GaAlN2 (P3m1, #156)
functional: HSE06
computed minimum direct energy gap: 4.25 eV
computed band gap in the presence of spin-orbit coupling: 4.24 eV

In(SeO3)(OH) (P-1, #2)
functional: HSE06
computed minimum direct energy gap: 5.25 eV
computed band gap in the presence of spin-orbit coupling: 5.25 eV

Ge(TeO3)2 (P21/c, #14)
functional: HSE06
computed minimum direct energy gap: 5.45 eV
computed band gap in the presence of spin-orbit coupling: 5.30 eV

Sr3WO6 (tristrontium tungstate) (P21/c, #14)
functional: HSE06
computed minimum direct energy gap: 4.74 eV
computed band gap in the presence of spin-orbit coupling: 4.50 eV

chalcopyrite MgSnP2
functional: r2SCAN
computed minimum direct energy gap: 1.76 eV

La2SiO5 (P21/c)
functional: HSE06
computed minimum direct energy gap: 6.30 eV

MgS (magnesium sulfide) (F-43m, #216)
functional: HSE06
computed minimum direct energy gap: 4.57 eV

Ca2Sn3O8 (R-3m, #166)
functional: HSE06
computed minimum direct energy gap: 4.32 eV

La2TiO5 (Pnma, #62)
functional: HSE06
computed minimum direct energy gap: 5.26 eV

Mg3ZnTe4 (P-43m)
functional: HSE06
computed minimum direct energy gap: 2.77 eV

zinc silicate-II
functional: HSE06
computed minimum direct energy gap: 4.81 eV
measured: Zn2SiO4 (willemite, R-3): band gap 5.4 eV

α-NaFeO2-type SrHfN2
functional: r2SCAN+rVV10
computed minimum direct energy gap: 1.19 eV

SrS3 (strontium trisulfide) (Pmma, #51)
functional: HSE06
computed minimum direct energy gap: 1.24 eV
computed band gap in the presence of spin-orbit coupling: 1.24 eV

In2GeSe (I-42d, #122)
functional: HSE06
computed minimum direct energy gap: 0.49 eV
computed band gap in the presence of spin-orbit coupling: 0.39 eV

Lu(SeO3)F (P21/m, #11)
functional: HSE06
computed minimum direct energy gap: 5.41 eV
computed band gap in the presence of spin-orbit coupling: 5.27 eV

Mg3Se2S (Cmc21)
functional: HSE06
computed minimum direct energy gap: 3.87 eV
computed band gap in the presence of spin-orbit coupling: 3.79 eV